Simulation summary

compound, symmetry, case, theory, result
FeSi3O8, P2, -, r2SCAN+U, net magnetic moment μ 0.00 μB/atom
ScTaN2, P63/mmc, (10-10) surface, r²SCAN, work function φ 3.36 eV
rhombohedral RhSbS3, R-3, -, vdW-DF3-opt2, net magnetic moment μ 0.00 μB/atom
rhombohedral Fe7Co8Sn, R-3m, -, r²SCAN, density 8.54 g/cc; E_compound − E_competing phases 27 meV per atom; E_coh 4.77 eV atom⁻¹; density of states at the Fermi level 0.25 per eV per atom
orthorhombic TiP2S6, Fdd2, -, r²SCAN, ion-clamped dielectric constant (r²SCAN) 5.53
rhombohedral AlMo7O12, R-3, -, r2SCAN+U, volume per atom 11.5 A^3/atom
triclinic MgSc2WTe6, P1, -, r2SCAN+rVV10, volume per atom 28.7 A^3/atom
monoclinic La2FeS4, P21/m, -, r2SCAN+rVV10, formation enthalpy -1.95 eV atom⁻¹